[r²SCAN ΔSCF on r²SCAN+rVV10 geometries] SiO₂(101) (α-cristobalite, single SiOH: 4.9 nm⁻²), C atom (in C9H22N3, which has no bond to the surface; bonded to 3 H and C; one of 4 alike) of reacted N,N'-diisopropyl-N'',N''-dimethylguanidine (turned into C9H22N3 (with H from the slab, with no bond to the surface)), surface concentration Γ = 0.61 nm⁻² (remark: its lab check passed, but had no case like this; other products may be lower): C 1s core ionization energy (relative to the vacuum level of the surface with no adsorbate, calibrated using one experimental peak) = 290.85 eV